DFT results

Q: What does B3LYP give for InAlAsSb [R3m]?
A: The computed band-gap energy is 0.8 eV.

Task: estimate the PBE result for HfGe3O8 [Cmmm].
Answer: computed band-gap energy 1.6 eV